First-principles data

zinc blende InP (F-43m, cubic), P-on-In antisite defect (PIn), charge 0, atom: P with 3 P at 2.24 Å, part of the defect
functional: PBEsol ΔSCF on r2SCAN geometries
remark: such values missed their lab check, which had only other elements; one k-point can split like atoms by about 0.3 eV
ΔE$_B$(P 2p) relative to the perfect crystal: 1.52 eV

methylated amorphous SiO$_2$ with 2.8 Si-CH$_3$/nm² and 1.4 OH/nm² (model of SiOCH), reaction O-H* + AlHMe2 → O-AlMe2* + H2 (AlHMe2 = hydridodimethylaluminium), 1.45 nm² cell, gas at 10 Pa
functional: transition-state theory on ωB97M-V//r2SCAN+rVV10
remark: r2SCAN+rVV10 missed its lab check on sticking probabilities; one patch of a glass that a learned potential made; the slab may have a lower form
common logarithm of the net per-site reaction rate in s⁻¹ at 150 °C, competition from other reactions ignored: 4.5
common logarithm of the net per-site reaction rate in s⁻¹ at 250 °C, competition from other reactions ignored: 4.4
common logarithm of the net per-site reaction rate in s⁻¹ at 350 °C, competition from other reactions ignored: 3.9
common logarithm of the net per-site reaction rate in s⁻¹ at 450 °C, competition from other reactions ignored: 3.4

the gas-phase reaction SbH2(SiMe3) → SbH2 + SiMe3
functional: CCSD(T)//PBE0-D3(BJ)
bond dissociation enthalpy at 298 K: 256.2 kJ/mol

amorphous In-Zn-O with In:Zn = 1:3, Zn atom (neighbours O at 2.00, 2.01, 2.05 and 2.08 Å; H at 1.68 Å; nearest metal Zn at 2.80 Å; 1.68 Å from the defect) at interstitial H (charge 0; as H on metal; nearest metals Zn at 1.7 Å, Zn at 2.0 Å, Zn at 2.2 Å, Zn at 2.7 Å and Zn at 2.8 Å)
functional: HSE06 on r2SCAN geometries
remark: a learned potential made the glass; the structure isn't a minimum in HSE06; the isotropic part lacks core polarization; this form is never the stable one in HSE06
⁶⁷Zn Fermi contact coupling constant: -3.3 MHz
principal ⁶⁷Zn HFCC (smallest in magnitude): -6.9 MHz
zinc-67 principal hyperfine parameter A of intermediate magnitude: 15.5 MHz
principal ⁶⁷Zn hyperfine coupling constant of largest magnitude: -18.5 MHz

TiF$_4$* + AlH$_2$* ⟶ AlH$_2$F* + TiF$_3$* step at the Al-terminated γ-TiAl (110) slab
functional: r2SCAN+rVV10//rev-vdW-DF2
remark: this method puts whole depositions too far uphill; a bond is so stretched that an adsorbate may be little more than its pieces; the energy of spin polarization is rev-vdW-DF2's; the slab's lower magnetic state isn't used
ΔE of reaction with adsorbates at infinite separation: 0.47 eV

HCOOH adsorbed on 4H-SiC(0001), with one H on each top Si atom, coverage 1.02 per nm², intact
functional: r2SCAN+rVV10
closest-contact distance between adsorbate H and surface H atoms not bonded to each other: 1.97 Å
largest change in carbon-oxygen bond length on adsorption: -0.004 Å
largest change in oxygen-hydrogen bond length on adsorption: 0.003 Å
largest change in carbon-hydrogen bond length on adsorption: 0.001 Å

C (Fd-3m), interstitial Li
functional: r2SCAN with HSE06 band edges
remark: the carriers may be the host's own; a lower state may be missing; such peaks were too low in GaN
emission maximum assuming radiative hole capture by a center of charge 0: 3.35 eV

Rh (Fm-3m, cubic), hop of a single Al impurity into an adjacent Rh vacancy, 2.69 Å jump with fractional vector 0, 0.5, 0.5
functional: RPBE + a wind-force scattering model
remark: the same calculation in r2SCAN missed its lab check; its sign is often wrong in transition metals
electromigration wind-force coefficient K, Z*$_{wind}$ × ρ, with j parallel to the jump vector (negative = force in the direction of electron flow): 52 μΩ-cm

amorphous-phase InGaZnO$_4$, Zn atom (bonded to 4 O; 2.80 Å from the defect) at an O vacancy holding one H (charge +1; as H on metal; the missing O was bonded to 1 In and 3 Zn; nearest metals Zn at 1.9 Å, Zn at 2.0 Å, In at 2.0 Å, Zn at 2.8 Å and Zn at 3.3 Å)
functional: r2SCAN
remark: such values missed their lab check; a learned potential made the glass; includes a lasting rearrangement of the glass
⁶⁷Zn quadrupolar coupling constant C_Q: -16.5 MHz
electric-field-gradient (EFG) asymmetry η: 0.77

wet-etch step in which aqueous F⁻ breaks the Si-Br bond of Si(SiH$_3$)$_3$-Br (a model cluster for silicon previously etched with a halogen), 3 further explicit waters, etchant at 1 mol/L, associative path
functional: DLPNO-CCSD(T)/CBS//B3LYP-D4 plus ωB97M-V/SMD solvation
remark: this method missed its lab check; no saddle was found, so a constrained structure stands in for it
Gibbs energy of the Si–Br cleavage transition state (TS2) at 25 °C measured from the reactants at infinite separation: 10.6 kJ/mol

polar orthorhombic (Pca21) ZrO2 with Lu on 6.25% of the cation sites and compensating vacancies on 1.56% of the O sites, (111) film at -2% biaxial strain, one quasi-random Zr30Lu2O63 cell, single domain, axis 1 the long one and 3 along the polarization as counted from fluorite
functional: LDA
remark: not checked against measurements
C$_{44}$: 82 GPa
C$_{55}$: 88 GPa
C$_{66}$: 123 GPa

bare Cu(111), C atom (bonded to H, 2 C and Hf; one of 5 alike) of intact adsorbed HfCp(NMe2)3, coverage 0.67 per nm²
functional: PBEsol ΔSCF on r2SCAN+rVV10 geometries
remark: its lab check passed, but had no case like this; a charge-transfer final state, so the main line may lie higher
BE(C 1s) relative to the Fermi edge with single-line experimental calibration: 285.33 eV

isolated H⁰–Rb⁰ atom pair, lowest electronic state found, relative to the separate atoms
functional: scalar-relativistic CCSD(T)
remark: not checked against measurements
V(r = 0.05 Å): 7143.5 eV
V(r = 0.07 Å): 4477.3 eV
V(r = 0.1 Å): 2630.1 eV
V(r = 0.125 Å): 1834.7 eV
V(r = 0.15 Å): 1335.4 eV
V(r = 0.2 Å): 769.3 eV

gas-phase dissociation EtSH → CH2CH2SH + H, parent molecule: ethanethiol
functional: B2GP-PLYP-D3(BJ)//ωB97X-D3(BJ)
remark: not checked against measurements
dissociation energy at 0 K: 4.18 eV

substitutional N on the O site in amorphous In-Zn-O (In:Zn = 2:1), charge -1, as a nitride ion, with N bonded to Zn at 1.91 Å, Zn at 1.98 Å, In at 2.08 Å, In at 2.11 Å
functional: r2SCAN
remark: a learned potential made the glass
harmonic frequency of the defect's highest localized mode with the host clamped: 678 cm-1
net charge on that N (Bader partitioning): -1.52 e

polar orthorhombic HfO$_2$ doped with 25% Zr (cation-site basis), dopant-ordered by filling adjacent cation planes perpendicular to the Pca2_1 c axis in turn, stress-free, Hf24Zr8O64 cell, uniform polarization reversal through the tetragonal structure
functional: LDA
remark: not checked against measurements
ΔE$_{sw}$ (switching barrier): 66.7 meV per formula unit
total energy change on polarization reversal with the dopant configuration frozen: 0.0 meV per formula unit
spontaneous polarization P$_s$ (half the switched charge along c): 56.7 μC/cm2

amorphous-phase Ga$_2$O$_3$, Ga atom (neighbours O at 1.78, 1.88 and 1.93 Å; nearest metal Ga at 2.97 Å; 1.7 Å from the defect) with the most spin in its sphere at an O vacancy (charge +1; the missing O was bonded to 4 Ga; nearest metals Ga at 1.7 Å, Ga at 2.1 Å, Ga at 2.2 Å, Ga at 2.3 Å and Ga at 3.3 Å)
functional: LAK on r2SCAN geometries
remark: a learned potential made the glass; this form is never the stable one in HSE06
atomic s spin population ρ$_s$ in the PAW sphere: 0.140 electrons
p-projected spin density integrated over the atomic PAW sphere: 0.124 electrons
d contribution to the atomic spin moment inside the PAW sphere: 0.001 electrons

cubic In$_2$O$_3$, Mg interstitial ($\mathrm{Mg_{i}}$), charge +2, no free-carrier scattering
functional: r2SCAN + T-matrix and Boltzmann transport
remark: this method missed its lab check on dopants that give free carriers; the defect's scattering is probably a little low
critical defect concentration for a 10% drop in κ$_L$ at room temperature: 6.2e+19 per cm³

amorphous phase of In-Ga-Zn-O with 2:2:1 cation stoichiometry, In atom (bonded to 6 O; 2.64 Å from the defect) at interstitial H (charge +1; as a hydroxyl; nearest metals In at 2.3 Å, In at 2.6 Å, In at 2.7 Å, In at 2.7 Å and Ga at 3.0 Å)
functional: r2SCAN
remark: not checked against measurements; a learned potential made the glass; includes a lasting rearrangement of the glass; without the cell's charged background, about 0.2 eV higher per unit of positive charge; with the core hole its sign may differ
initial-state In 1s binding energy relative to the average for indium in the defect-free film: -0.06 eV
In 1s binding energy shift without final-state effects, relative to the same atom in the absence of the defect: 0.19 eV

amorphous layers of HfO$_2$ and SiO$_2$ between TiN(001) contacts with 1.7 × 10¹⁴ cm⁻² of additional oxygen, O vacancy (4.5 Å into the amorphous HfO2 from the electrode's outer plane; nearest its centre are Hf at 2.0 Å, Hf at 2.1 Å and Hf at 2.1 Å) in a stack
functional: PBEsol on r2SCAN geometries
remark: atoms' shifts narrowly missed their lab check; one small model of the interface; a lower structure may be missing
defect-induced O 1s BE shift in the initial-state approximation (one atom, 2.8 Å from the defect center): 0.06 eV
change in O 1s binding energy on introducing the defect (initial-state model, single atom, lower in value of 2 kinds of site 2.9 Å from the defect centre): 0.04 eV
initial-state contribution to the defect-induced O 1s binding-energy shift ΔE$_B$ of an individual atom 2.9 Å from the defect center (algebraically higher of 2 distinct shifts at that distance): 0.10 eV
defect-induced O 1s BE shift in the initial-state approximation (one atom, 3.0 Å from the defect center): 0.01 eV
defect-induced O 1s BE shift in the initial-state approximation (one atom, 3.1 Å from the defect center): 0.02 eV
defect-induced O 1s BE shift in the initial-state approximation (one atom, 3.2 Å from the defect center): -0.04 eV

cleavage of oxygen from surface-bound CH$_3$O, with CH$_3$ and O both staying adsorbed, on tetragonal WSi$_2$(112) terminated by silicon
functional: r2SCAN+rVV10//rev-vdW-DF2
remark: the same calculation in rev-vdW-DF2 missed its lab check; the surface itself rearranges
E$_a$ from the adsorbed reactant: 1.97 eV

Ru(0001) with a quarter monolayer of atomic oxygen adsorbed at hcp hollows in a (2×2) arrangement, N atom (in N2; bonded to N) of reacted N2O (split into N2 (on Ru) and O (on Ru)), coverage 0.99 per nm²
functional: RPBE ΔSCF on r2SCAN+rVV10 geometries
remark: not checked against measurements; other products may be lower
change in N 1s binding energy from that of N bonded to N in N$_2$O vapour, after adding the surface's pre-adsorption work function: -4.53 eV

normal O site near the interface of an amorphous SiO$_2$ film on amorphous InGaZnO$_4$, 2.2 Å into the amorphous InGaZnO4 from interface 2, total charge +1, reaction: O-H → H on another O, sought towards the channel's middle
functional: HISS
remark: one path at one site in one model; not checked against measurements
activation barrier in the forward direction: 0.75 eV

dissociative electron capture by gaseous Zn(GeH$_3$)Cl to form the ZnCl⁻ anion and neutral GeH$_3$
functional: PBE0-D3(BJ)//ωB97X-D3(BJ)
remark: not checked against measurements
thermochemical reaction threshold ΔE(0 K): 0.86 eV